Simulation summary

* BaMgO2 (P3121): DFT-r2SCAN mn* parallel to the (001) plane 0.49 mₑ, conduction-band effective mass along c 0.45 mₑ
* tetragonal In5 Sc1 Sr4 (P4/mmm, tetragonal): DFT-r2SCAN second-order elastic constant C11 48.7 GPa, second-order elastic constant C12 29.1 GPa, second-order elastic constant C13 30.6 GPa, second-order elastic constant C33 49.7 GPa, second-order elastic constant C44 34.7 GPa, second-order elastic constant C66 34.3 GPa
* orthorhombic Ni3 Rh4 (Immm, orthorhombic): DFT-r2SCAN mean Bader atomic volume of nickel 10.5 Å³, mean Bader atomic volume of rhodium 14.3 Å³
* tetragonal Ir1 Ni5 Rh2 (I4/mmm, tetragonal): DFT-r2SCAN closest Ni–Ir contact distance 2.57 Å, closest Ni–Ni contact distance 2.57 Å, closest Ni–Rh contact distance 2.57 Å